Computed values

At the r2SCAN+rVV10 level, a shorted capacitor of tetragonal (P4mm) PbZr0.5Ti0.5O3 (001) between Au(001) electrodes (17 cation planes thick, ending in (Zr,Ti)O2, ordered alloy, fcc Au strained to fit the film, abrupt single-domain model, at the interface that the polarization points toward) (remark: not checked against measurements) shows a distance between the film's outermost cation plane and the first electrode plane of 2.39 Å, a buckling of the first electrode layer of 0.00 Å, a Bader charge per unit area of the electrode half nearer the interface of -2.42 e/nm², an average net Bader charge of the outermost O in the film of -1.24 e and a z(outermost O) − z(outermost cations) in the film (z pointing outward) of -0.41 Å.
At the harmonic transition-state theory on RPBE//rev-vdW-DF2 level, CH2CC* dissociation to CH2* + C2* on Ni2Al3(10-11)-Al shows a log10 k_fwd (s⁻¹) at 200 °C of 0.3, a log10 k_fwd (s⁻¹) at 300 °C of 2.6, a log10 k_fwd (s⁻¹) at 400 °C of 4.2 and a log₁₀(k_−1/s⁻¹), reverse step, per site with θ = 1 for each reacting adsorbate, T = 300 °C of 3.3.
At the DD-r2SCAN level, a P vacancy defect in zincblende GaP (net magnetization 1 μB (q = -2), 0 μB (q = -3)) (remark: one charge is never the lowest (negative U); the same atoms are lower as another defect) shows a generalised configuration coordinate offset ΔQ between the -2 and -3 charge states of 4.93 amu^½ Å and a max. atomic displacement, -2/-3 of 0.30 Å.
According to rev-vdW-DF2, COOH adsorbed on the (10-15) surface of ruthenium precovered with 1.2 dmpd per nm² (1.69 nm² cell, dmpd: 2,4-dimethylpentadienyl) (remark: this method missed its lab check on clean surfaces) has a formation energy E_f with respect to gaseous H2O, CH4 and H2 of 0.82 eV.
At the r2SCAN+rVV10 level, BF3 adsorbed on a free monolayer of WS2 (coverage 0.72 per nm², intact) shows a Q_Bader(adsorbate), net of -0.04 e and an adsorption-induced vacuum level shift of 0.07 eV.
At the HSE06-D3(BJ)//r2SCAN+rVV10 with a ωB97M-V cluster correction level, the etch step (*Si)Ge(OH)3 + H2O(g) → *SiH + Ge(OH)4(g) (H2O breaking the last Ge-Si back bond; once the site has reacted with 2 H2O) on Si0.5Ge0.5(100)-(2×1):H (one H per dimer atom) (Ge site with initial Ge-O bond lengths of 1.78, 1.79 and 1.80 Å and Ge-Si of 2.39 Å, cleavage of the 2.39 Å bond, 1.22 nm² surface cell) (remark: not checked against measurements; may include the relief of strain in an etched pit; one random arrangement of the alloy) shows an overall reaction energy (isolated reactants to isolated products) of 0.04 eV, an energy of reaction from infinitely separated reactants to surface-bound products prior to desorption of -0.48 eV and a desorption energy of the gas-phase product of 0.51 eV.
At the r2SCAN ΔSCF on r2SCAN+rVV10 geometries level, a C atom (in C3NiO3; bonded to O and Ni; one of 3 alike) of the adsorbed product of the step Ni(CO)4 → Ni(CO)3* + CO* on bare Cu(111) (coverage 1.14 per nm²) (remark: not checked against measurements; the product may have lower forms) shows a C 1s BE shift (adsorbate-free surface WF added, ref. C bound to O and Ni in Ni(CO)4 gas) of -3.06 eV, an initial-state part of the C 1s shift (relative to C bonded to O and Ni in gaseous Ni(CO)4, after adding the adsorbate-free surface's work function) of -0.06 eV and a final-state (screening) part of the C 1s shift (relative to C bonded to O and Ni in gaseous Ni(CO)4, after adding the adsorbate-free surface's work function) of -3.00 eV.
At the r2SCAN+rVV10 with HSE06 band edges level, interstitial C in orthorhombic Sb2Se3 [Pnma] (remark: a lower state may be missing) shows a charge-state transition level (4+/2+) referenced to the VBM of 0.39 eV, a charge-state transition level (4+/2+) under the CBM of 1.02 eV, a charge-state transition level (2+/2−) referenced to the VBM of 0.64 eV and a charge-state transition level (2+/2−) under the CBM of 0.77 eV.
According to r²SCAN, an O atom (neighbours Ga at 1.84 Å (which has 4 O), Ga at 1.85 Å (4 O), Ga at 1.92 Å (5 O); 3.8 Å from the defect) at interstitial H (charge -1; as H on metal; nearest metals Ga at 1.6 Å, Ga at 2.6 Å, Ga at 2.7 Å, Ga at 2.8 Å and Zn at 2.9 Å) in a-GaZnO (Ga:Zn = 5:1) (remark: such values missed their lab check; a learned potential made the glass; usually not the lowest form at this charge) has a ¹⁷O C_Q of 6.25 MHz and an EFG asymmetry parameter η of 0.52.
At the HSE06 ΔSCF level, a Ga atom (bonded to 4 O at 1.89 to 2.01 Å and 1 S at 2.24 Å; bonded to the added S; 0.7 Å into the amorphous InGaZnO4 from the interface) at an O vacancy with added S (charge 0; 2.6 Å into the amorphous InGaZnO4 from the interface) in a stack of a-Al2O3 on a-InGaZnO4 (remark: atoms' shifts narrowly missed their lab check; one small model of the interface) shows a gallium 2p binding energy minus its average over the interior of the amorphous InGaZnO4 lacking the defect of -0.14 eV.
At the r²SCAN level, the Ta-Si pair (Ta_Hf–Si_Hf) in Hf1 O4 Zr1 [Pc] (polar orthorhombic phase, Hf and Zr in alternate (001) planes, charge +1, atom: Si with 4 O at 1.65 to 1.70 Å, part of the defect) shows a QTAIM atomic charge of Si in the ground state of 3.16 e.
According to HSE06 on r2SCAN geometries, a Ga atom (bonded to 4 O at 1.82 to 1.89 Å) (the 2nd highest in coupling of 4 such) in a-Ga2O3 (defect-free, melt-quenched sample 8) (remark: such values missed their lab check; a learned potential made the glass; the sign means little, as η is near 1) has a ⁷¹Ga quadrupolar coupling constant C_Q of 18.6 MHz.
At the r2SCAN on HSE06 geometries level, In on Ga's site next to a vacancy of N in wurtzite GaN [P63mc] (charge 0, spin 1/2, about Cs symmetry, nucleus: Ga with 4 N at 1.93 to 1.95 Å, 3.14 Å from the atom with the most spin) (remark: the isotropic part lacks core polarization; in a test radical the isotropic part was over 25% off the all-electron value) shows an isotropic hf interaction constant a of ⁶⁹Ga of 81.3 MHz and a ⁶⁹Ga anisotropic hyperfine parameter b (A∥ = a + 2b) of 5.18 MHz.
At the LAK on r2SCAN geometries level, an O atom (bonded to 1 Ga and 2 Zn; 2.89 Å from the defect) at interstitial H (charge -1; as H on metal; nearest metals Zn at 1.6 Å, Zn at 1.6 Å, Ga at 2.7 Å, Ga at 3.0 Å and Ga at 3.4 Å) in a-GaZnO (Ga:Zn = 1:1) (remark: such values missed their lab check; a learned potential made the glass; usually not the lowest form at this charge; includes a lasting rearrangement of the glass) shows a ¹⁷O C_Q of 4.66 MHz.
At the r²SCAN level, Pt incorporated on the Pb sublattice in tetragonal PbTiO3 [P4mm] shows a dNN(Pt–O) at q = +2 of 1.91 Å, a Pt dopant offset from the lattice site at q = +2 of 0.70 Å, a dNN(Pt–O) at q = +1 of 1.93 Å, a Pt dopant offset from the lattice site at q = +1 of 1.33 Å, a dNN(Pt–O) at q = 0 of 2.01 Å and a Pt dopant offset from the lattice site at q = 0 of 1.49 Å.
According to HSE06 on r2SCAN geometries, a Ga atom (bonded to 5 O at 1.88 to 2.16 Å) in non-crystalline In–Ga–Zn oxide with [In]:[Ga]:[Zn] = 3:1:1 (defect-free, melt-quenched sample 5) (remark: such values missed their lab check; a learned potential made the glass) has a ⁷¹Ga quadrupolar coupling constant C_Q of 11.4 MHz.
According to GGA-PBEsol, diffusion of the pair of substitutional Ge and a vacancy on Ru sites in bulk CsCl-type RuAl (remark: not checked against measurements) has a migration energy of 2.52 eV.
According to r²SCAN, Cl substituting for Si at the coincidence interface of C54 TiSi2(001) with N-terminated wurtzite AlN(000-1) (one solute atom per 0.79 nm², matched at 4:9 surface cells, rotated by 0.1°, AlN strained by 2.5% and 1.9%, with a the shortest axis and c the longest) (remark: this method missed its lab check; an idealized interface, with no sites tried inside the AlN; may depend strongly on the coverage; the conductor would break within itself first; the fracture surfaces are metastable; includes a transfer of charge that parted faces wouldn't have) has a ΔW_sep per solute atom (Rice-Wang), solute on the AlN fracture surface, negative for embrittlement of -0.22 eV and a change in interfacial work of separation ΔW_sep per area, solute on the AlN side after fracture of -0.04 J m⁻².
According to r²SCAN, B on Si's site next to P on Si's site in Si2N2O [Cmc21] (charge 0, C1 symmetry, local vibrational mode: the 2nd highest of 2, mostly of atoms other than the defect's P and B, in a phonon gap) has a proportion of the vibrational mode's kinetic energy carried by an N neighbour 1.68 Å away from the P of the defect (greater share of 2 such neighbours) of 0.30, a fraction of the mode's kinetic energy on an N atom 1.68 Å from the defect's P (smaller fraction of 2 such atoms) of 0.26 and a fraction of the mode's kinetic energy localized on the defect's P atom of 0.08.
According to PBEsol on HSE06 geometries, O on N's site next to Si on B's site in h-BN [P63/mmc] (at the measured lattice, charge +1, spin 1/2, about Cs symmetry, nucleus: N with 2 B at 1.43 to 1.44 Å and 1 Si at 1.68 Å, 1.68 Å from the atom with the most spin, mean of 2 alike) has an a_iso(¹⁴N) of 17.3 MHz, a ¹⁴N anisotropic hyperfine constant b (A∥ = a + 2b) of 3.63 MHz, a ¹⁴N NQCC of -1.21 MHz and a Voronoi atomic spin population ρ of 0.066 electrons.
At the r2SCAN molecular dynamics level, a PKA on the Ga sublattice of Ga1 Sb1 [F-43m] (PKA coordinated by 4 Sb, 144-atom supercell, 0 K, recoil direction [-1 -0.72 0.65], 11° from the direction to a bonded neighbor, impact parameter 0.5 Å with the Sb atom 2.6 Å ahead, single trajectory, PKA energy 15.7 eV) (remark: the pseudopotentials are a few % off in the closest collision) shows a PKA displacement magnitude Δr(t = 651.74 fs) of 1.86 Å.
According to GGA-PBEsol, a single Co adatom on the Ir(110) surface has a shortest adatom–Ir bond length at the global-minimum site of 2.41 Å, a vertical adatom height in the most favourable adsorption site, referenced to the clean surface's outermost atom of 1.14 Å, a Bader charge at the lowest-energy site of 0.34 e and an adatom local spin magnetic moment, magnitude, by Hirshfeld analysis at the energetically most favorable site of 1.87 μ_B.
According to r²SCAN, an added chlorine atom in amorphous Ir45Ta55 (results from individual cells averaged) (remark: not checked against measurements; an unconverged hop may be higher; a learned potential made the glass) has a zero-point vibrational energy correction to the activation energy of permeation, with respect to Cl2 gas of 0.03 eV.
At the r²SCAN level, a Zn atom (bonded to 4 O; 3.89 Å from the defect) at an O vacancy holding one H (charge +1; as H on metal; the missing O was bonded to 4 Zn; nearest metals Zn at 1.9 Å, Zn at 2.0 Å, Zn at 2.2 Å, Zn at 2.3 Å and Zn at 2.7 Å) in amorphous In-Zn oxide (In:Zn = 1:5) (remark: not checked against measurements; a learned potential made the glass; without the cell's charged background, about 0.2 eV higher per unit of positive charge; with the core hole its sign may differ) shows an initial-state contribution to the Zn 1s binding energy shift from the average over Zn atoms in the defect-free film of 0.39 eV and a Zn 1s binding energy shift in the initial-state approximation, relative to the same atom without the defect of -0.08 eV.